## Bi5CuS8 in C2
HSE06+SOC results
undoped Seebeck coefficient (best conducting, 300 K): -462 μV/K
undoped Seebeck coefficient (best conducting, 600 K): -254 μV/K
undoped Seebeck coefficient (best conducting, 900 K): -183 μV/K
undoped Seebeck coefficient (second, 300 K): -37 μV/K
undoped Seebeck coefficient (second, 600 K): -11 μV/K
undoped Seebeck coefficient (second, 900 K): -2 μV/K

## SrSc₂F₈ in C2/m, No. 12
r2SCAN results
mean on site force constant (Sr): 97 N/m
mean on site force constant (Sc): 260 N/m
mean on site force constant (F): 120 N/m

## SmNbO₄ in C2/c, No. 15, p-type transport
HSE06 results
Seebeck coefficient at 300 K (doping 1e+18 per cm³): 618 μV/K
Seebeck coefficient at 300 K (doping 1e+19 per cm³): 421 μV/K
Seebeck coefficient at 300 K (doping 1e+20 per cm³): 235 μV/K
Seebeck coefficient at 300 K (doping 1e+21 per cm³): 104 μV/K

## AuIrS2 in P63/mmc, at 600 K
r2SCAN results
lattice thermal conductivity: 18 W/(m K)
isotopically pure lattice thermal conductivity: 18 W/(m K)
lattice thermal conductivity in 100 nm grains: 9.6 W/(m K)
lattice thermal diffusivity: 8.5 mm²/s
isochoric heat capacity: 2.08 MJ/(m³ K)
heat capacity weighted anharmonic linewidth percent of frequency: 0.92

## MAX-phase Ti₂GeC
r2SCAN results
rms displacement at 298 K (Ti, c): 0.056 Å
rms displacement at 298 K (Ti, perpendicular to c): 0.057 Å
rms displacement at 298 K (Ge, c): 0.056 Å
rms displacement at 298 K (Ge, perpendicular to c): 0.099 Å
rms displacement at 298 K (C, c): 0.066 Å
rms displacement at 298 K (C, perpendicular to c): 0.060 Å

## Sr₂Bi₂O₅ in Pnma, No. 62, at a temperature of 300 K
r2SCAN results
median free path (heat carriers): 45 nm
median speed (heat carriers): 1.8 km/s
median lifetime (heat carriers): 23 ps

## LiLaP4O12 in C2/c, holes
HSE06+SOC results
remark: The holes are so heavy that they may hop rather than move in bands, which the calculation assumes
Seebeck coefficient at 600 K (doping 1e+18 per cm³): 871 μV/K
Seebeck coefficient at 600 K (doping 1e+19 per cm³): 672 μV/K
Seebeck coefficient at 600 K (doping 1e+20 per cm³): 474 μV/K
Seebeck coefficient at 600 K (doping 1e+21 per cm³): 275 μV/K

## Pd₈In₂Se in P4/mmm, No. 123
r2SCAN results
mean on site force constant (Pd): 114 N/m
mean on site force constant (In): 115 N/m
mean on site force constant (Se): 130 N/m

## Sr₅Mo₂N₇ in P1̄, No. 2, conduction-band electrons
HSE06+SOC results
Seebeck coefficient at 600 K (doping 1e+18 per cm³): -697 μV/K
Seebeck coefficient at 600 K (doping 1e+19 per cm³): -498 μV/K
Seebeck coefficient at 600 K (doping 1e+20 per cm³): -302 μV/K
Seebeck coefficient at 600 K (doping 1e+21 per cm³): -118 μV/K

## Ba₄TeSe₂S in Imma, No. 74
HSE06 results
electronic permittivity: 4.76
refractive index: 2.18
birefringence: 0.005
reflectance below the gap: 0.138
electronic polarisability: 39.3 Å³ per formula unit

## CoNb₂O₆ in Pbcn, No. 60
r2SCAN+U results
nearest neighbours (Nb–O): 1.81 Å
nearest neighbours (Co–O): 2.07 Å

## PtGeSe₄ in C2/m, No. 12, conduction-band electrons
r2SCAN+SOC results
remark: The undoped crystal's own electrons and holes change the coefficient by 10 μV/K or more up to 10¹⁸ per cm³ at 600 K and up to 10¹⁹ at 900 K, and the second set's often at heavier doping and lower temperature too. Those values, of which some even have their sign reversed, hang on the gap, and on giving electrons and holes the same relaxation time. r2SCAN usually makes a gap too narrow. HSE06 gives these bands a gap of 0.94 eV
Seebeck coefficient at 600 K (doping 1e+18 per cm³): -630 μV/K
Seebeck coefficient at 600 K (doping 1e+19 per cm³): -527 μV/K
Seebeck coefficient at 600 K (doping 1e+20 per cm³): -332 μV/K
Seebeck coefficient at 600 K (doping 1e+21 per cm³): -153 μV/K

## Na3AuO2 in P42/mnm
r2SCAN results
mean phonon frequency (Na): 193 cm-1
mean phonon frequency (Au): 90 cm-1
mean phonon frequency (O): 385 cm-1

## TlPd3O4 in Fm-3m
r2SCAN results
mean phonon frequency (Tl): 73 cm-1
mean phonon frequency (Pd): 200 cm-1
mean phonon frequency (O): 505 cm-1

## MgPdF₆ in R3̄, No. 148, conduction-band electrons
HSE06+SOC results
remark: The electrons are so heavy that they may hop rather than move in bands, which the calculation assumes
Seebeck coefficient at 600 K (doping 1e+18 per cm³): -842 μV/K
Seebeck coefficient at 600 K (doping 1e+19 per cm³): -644 μV/K
Seebeck coefficient at 600 K (doping 1e+20 per cm³): -446 μV/K
Seebeck coefficient at 600 K (doping 1e+21 per cm³): -247 μV/K

## TiO2(B) in C2/m, holes
r2SCAN+SOC results
remark: The holes are so heavy that they may hop rather than move in bands, which the calculation assumes
Seebeck coefficient at 900 K (doping 1e+18 per cm³): 885 μV/K
Seebeck coefficient at 900 K (doping 1e+19 per cm³): 687 μV/K
Seebeck coefficient at 900 K (doping 1e+20 per cm³): 488 μV/K
Seebeck coefficient at 900 K (doping 1e+21 per cm³): 291 μV/K